BaIr (space group R-3m) (at 8 GPa) was studied in r²SCAN, where its average v_F equals 2.803 10⁵ m/s and its maximum atom-resolved spin moment equals 0.000 μB.